Co2 Si3 Ta1 Zr2 [Cmc21], +0.8% biaxial strain parallel to (001) by PBEsol => lattice parameter a 3.763 angstrom, cell parameter along the b axis 9.949 angstrom, unit-cell edge length c 12.57 angstrom, mass density 7.979 g/cm³, average distance from each atom to its closest neighbor 2.416 angstrom, shortest Zr–neighbor distance in the first coordination shell 2.621 angstrom
cubic LaAlO3 [Pm-3m], -3% uniaxial strain along [111] by TPSS => calculated bandgap 3.40 eV [expt.: unstrained LaAlO3 (amorphous): band gap = 5.6 eV]
C2 Ge3 Si1 [P63/mmc] by LDA (remark: doubtful: it includes the strain energy of another functional's geometry) => ΔEf 0.87 eV per atom
Ge3 Sn1 [P3m1], +1% biaxial strain parallel to (11-20) by LDA => atomic volume 25.3 Å^3/atom